First-principles data

We ran TM on AlNbO4 [Pnc2, #30] and found that its computed E_gap is 3.16 eV.
We ran HSE on In2AlGaB2P6 [P1, #1] and found that its computed E_gap is 1.23 eV.
When K4BaSnSe2Te2 [Pm, #6] is calculated with HSE, the computed E_gap is 1.64 eV.
When hexagonal GeSb4Te7 [P-3m1] (-0.75% uniaxial strain along [11-20]) is calculated with DFT-LDA, the computed E_gap is 0.23 eV. Measurements on GeSb4Te7 (amorphous) find an optical gap of 0.5 eV (film, optical transmission).